First-principles data

Within DFT-r2SCAN, intermetallic SmZnSn (P6₃/mmc) is found to have an E_form of -0.73 eV atom⁻¹. intermetallic Rh₆Ga₅ (Immm) was studied in DFT-r2SCAN, where its elastic constant C11 equals 321 GPa, its elastic constant C12 equals 136 GPa, its elastic constant C13 equals 136 GPa, its elastic constant C22 equals 305 GPa, its elastic constant C23 equals 133 GPa and its elastic constant C33 equals 306 GPa. Within DFT-r2SCAN, LaAg₂ZnF₈ (lanthanum silver zinc fluoride) (P-1) is found to have an electric field gradient V_zz at Ag of 6.83 ×10²¹ V/m², an EFG asymmetry parameter η at the Ag site of 0.95, an electric field gradient V_zz at La of -12.0 ×10²¹ V/m², an EFG asymmetry parameter η at the La site of 0.99, a La quadrupolar coupling magnitude of 59.5 MHz and a position of the highest-frequency peak in the lanthanum NQR spectrum of 11.4 MHz. intermetallic ZrCoRhIn (F-43m) was studied in DFT-r2SCAN, where its spectral position of the reflectivity minimum equals 740 nm and its reflectance R(λ_dip) equals 44 %. Within DFT-r2SCAN, intermetallic Li₃Zn₂Sn₄ (P6₃/mmc) is found to have a Zn 3d electron count per atom (filled states) of 10, an occupied Zn 3d band centre relative to E_F of -7.43 eV, a Sn 5s electron count per atom (filled states) of 1.5, an occupied Sn 5s band centre relative to E_F of -7.27 eV, a Sn 5p electron count per atom (filled states) of 3.3 and an occupied Sn 5p band centre relative to E_F of -2.41 eV. Within DFT-r2SCAN, intermetallic Nb₅VRh₂ (P-4m2) is found to have an elastic constant C11 of 399 GPa, an elastic constant C12 of 119 GPa, an elastic constant C13 of 116 GPa, an elastic constant C33 of 385 GPa, an elastic constant C44 of 70.2 GPa and an elastic constant C66 of 70.4 GPa. Within DFT-r2SCAN, EuCu2Ga3 (P6/mmm) is found to have a Cu–Ga nearest-neighbor distance of 2.55 Å and a Eu–Cu nearest-neighbor distance of 3.10 Å. AsCs₄K₂Sb (P-6m2) was studied in DFT-r2SCAN, where its r²SCAN energy gap without spin-orbit interaction equals 0.51 eV.